Formula	Space group	Case	Theory	Remark	Result
hydroxylated (001) surface of anatase TiO₂ with 4.7 terminal OH groups per nm²	-	surface O atom (bonded to Ti, and to Ti of the adsorbate; 0.1 Å below the adsorbate-free surface's top heavy atom; one of 2 alike) beside the adsorbed product of the step (O)2Ti(OiPr)2* + H2O → (O)2Ti(OH)(OiPr)* + iPrOH (earlier: Ti(OiPr)4 binds at O-H and loses OiPr as iPrOH, then the grafted group loses OiPr as iPrOH to another O-H), areal coverage of 0.78 per square nanometer	r2SCAN ΔSCF on r2SCAN+rVV10 geometries	its lab check passed, but had no case like this; the real surface's full reconstruction is left out; the product may have lower forms	core-level O 1s binding energy (from the vacuum level of the adsorbate-free surface, calibrated to one measured line) 535.83 eV; core-level O 1s binding-energy shift (relative to the substrate's own line) 0.18 eV; initial-state part of the O 1s shift (relative to the substrate's own line) -0.18 eV; final-state (screening) part of the O 1s shift (relative to the substrate's own line) 0.36 eV
β-phase ZrF₄(100) with a single added ZrF₄ unit	-	reaction ZrBr* + 3 F* → ZrF3Br(g) at the added Zr atom (originally bonded to 6 F), surface unit cell of 1.54 nm²	rev-vdW-DF2//r2SCAN+rVV10	not checked against measurements	desorption energy of the etch product 1.26 eV
zinc blende ZnSe	F-43m	hydrogen interstitial, total spin moment of 0 μB in the +1 charge state and 1 μB in the 0 charge state	HISS	a lower electronic state was found; one charge is never the lowest (negative U); from an extrapolated curve; such values missed their lab check	relaxation energy (charge 0, from the geometry of charge +1) 1.17 eV
monolayer MoSe₂ with an adsorbed Bi_3 cluster	-	most stable configuration found, no reaction with the surface	r2SCAN+rVV10	this method missed its lab check	binding energy per atom against isolated adatoms (positive if bound) 1.39 eV; energy to detach one atom as an isolated adatom 2.15 eV; binding energy per atom against free atoms (positive if bound) 1.72 eV
ordered Hf₀.₅Zr₀.₅O₂	Pc	carbon-on-oxygen substitution, at an O site coordinated by 2 Hf and 2 Zr (mean distance 2.19 Å), magnetic moment 1 μB in charge state +3 and 0 μB in charge state +2	HISS	it has rearranged away from the named sites; the host also self-traps holes; such values missed their lab check	emission width at 0 K (hole capture at charge +2) 0.54 eV
Br elimination from adsorbed SiBrCl₃ to adsorbed SiCl₃ on Si-terminated ZrSi₂(021) (lattice axes c < a < b)	-	-	harmonic transition-state theory on RPBE//rev-vdW-DF2	DFT didn't follow the whole path; the reactant is unbound in this method, so this means little	log10 of the forward rate constant in s⁻¹ (200 °C) 5.8; log10 of the forward rate constant in s⁻¹ (300 °C) 7.0; log10 of the forward rate constant in s⁻¹ (400 °C) 7.8
hydroxylated monoclinic HfO2(-111), with 2.3 terminal OH and 2.3 bridging OH per nm²	-	surface O atom (bonded to 3 Hf, and to Zr of the adsorbate; 1.1 Å below the adsorbate-free surface's top heavy atom) beside the adsorbed product of the step O-H* + ZrCp(NMe2)3 → O-Zr(C5H5)(NMe2)2* + HNMe2, coverage 0.76 per nm²	HSE06 ΔSCF on r2SCAN+rVV10 geometries	its lab check passed, but had no case like this; the product may have lower forms	core-level O 1s binding energy (from the vacuum level of the adsorbate-free surface, calibrated to one measured line) 535.13 eV; core-level O 1s binding-energy shift (relative to the substrate's own line) -0.07 eV
N on Si's site near the interface of SiO2 on Si(001) (model 3)	-	7.3 Å into the Si from interface 1	r²SCAN	one site in one model; the same calculation in HSE06 missed its lab check	transition level above valence band of Si (+1/0) 0.02 eV; transition level above valence band of Si (0/-1) 0.63 eV
amorphous indium zinc oxide with an atomic In:Zn ratio of 1:5	-	O atom (of a hydroxyl; neighbours Zn at 2.02 Å (which has 4 O), In at 2.21 Å (6 O), In at 2.42 Å (5 O); H at 0.986 Å; 0.99 Å from the defect) at interstitial H (charge -1; as a hydroxyl; nearest metals Zn at 2.5 Å, Zn at 2.5 Å, Zn at 2.6 Å, Zn at 2.7 Å and In at 2.9 Å)	r²SCAN	such values missed their lab check; a learned potential made the glass; it may ionize in a larger cell; metals trap two of the electrons, and in HSE06 such forms are almost never as stable as charge +1; includes a lasting rearrangement of the glass	quadrupole coupling C_Q of ¹⁷O -5.05 MHz; field-gradient asymmetry η 0.51
Al₂O₃ (amorphous, bare surface)	-	surface O atom (bonded to 2 Al, and to W of the adsorbate; 0.1 Å below the adsorbate-free surface's top heavy atom) beside reacted WF6 (split into F5W (on Al and O) and F (on Al)), areal coverage of 0.90 per square nanometer	r2SCAN+rVV10	one small patch, and a learned potential made the glass; other products may be lower	shortest bond length O-Al 1.86 Å; longest bond length O-Al 2.01 Å; bond length O-W (to the adsorbate) 1.89 Å
fragmentation of surface-bound SiH₃CH₃ into surface-bound CH₃ and SiH₃ on silicon-terminated Mo₃Si(110) with 8.9 predeposited silicon atoms per square nanometer	-	1.35 nm² surface supercell	rev-vdW-DF2	not checked against measurements	reaction energy (each species adsorbed separately) -0.92 eV
insertion RuF₅(g) + SiCl₂(g) → Ru(SiCl₂F)F₄(g)	-	-	PBE0-D3(BJ)//ωB97X-D3(BJ)	the same calculation in ωB97M-V missed its lab check on transition metals' reaction enthalpies; a species has a lower, rearranged form	reaction enthalpy at 298 K -423.2 kJ/mol
a-InGaZnO₄ terminated by OH at an areal density of 6.9 nm⁻²	-	band of the Al-O stretch of OH bonded to Al, Ga and In (mixed with the Ga-O stretch of O bonded to Al, Ga and In; 2 modes per cell) at the reacting site after the step O-H* + O-AlMe2* → (O)2AlMe* + CH4 (earlier: AlMe3 monomer binds at O-H and loses Me as CH4), 1.2 nm² supercell	rev-vdW-DF2	not checked against measurements; one small patch, and a learned potential made the glass; the product may have lower forms	infrared intensity (per cell, field normal to the surface) 5.8 km/mol
wurtzite AlN	P6₃mc	defect pair of a calcium-on-aluminum substitution and a silicon-on-aluminum substitution, +1 charge state, S = 1/2, symmetry close to C1	DD-PBE0 on HSE06 geometries	-	net spin on all the Al atoms 0.00 electrons; net spin on all the Ca atoms 0.05 electrons; net spin on all the N atoms 0.96 electrons; net spin on all the Si atoms 0.00 electrons
gas-phase ligand-exchange reaction HfF₄ + SiH₂I₂ → HfF₃I + SiH₂FI	-	-	PBE0-D3(BJ)//ωB97X-D3(BJ)	not checked against measurements	activation enthalpy at 298 K (from separated reactants, singlet path) 34.3 kJ/mol
α-cristobalite SiO2(101) with 4.9 single silanols per nm²	-	band of the rock of CH3 bonded to C (mixed with the C-C stretch of CH3 bonded to C; the 2nd highest in wavenumber of 3 such; 2 modes per cell) at the reacting site after the step O-HfCl3* + iPrOH → O-HfCl2(OiPr)* + HCl (earlier: HfCl4 binds at O-H and loses Cl as HCl), 1.6 nm² cell	GGA-PBEsol	such values missed their lab check in r2SCAN+rVV10; another conformer than in r2SCAN+rVV10; the product may have lower forms	harmonic wavenumber (intensity-weighted mean) 887 cm-1